DFT results

compound & space group & system & functional & result \\
\hline
In3GaAl2Sb3As3 & Pmm2 & superlattice with a 1 + 1 repeat & DFT (PBEsol) & avg. distance from As to its 4 NNs 2.585 Å \\
Ga3AlSb2As2 & Amm2 & superlattice with a 1 + 1 repeat & r2SCAN meta-GGA & avg. distance from As to its 4 NNs 2.501 Å \\
MnCoAs2P2 & P2/m & 1 + 1 superlattice & DFT (PBEsol) & avg. distance from As to its 4 NNs 2.338 Å; avg. distance from P to its 4 NNs 2.311 Å \\
ZnGeAsP & I212121 & superlattice with a 1 + 1 repeat & r2SCAN meta-GGA & avg. distance from As to its 4 NNs 2.431 Å \\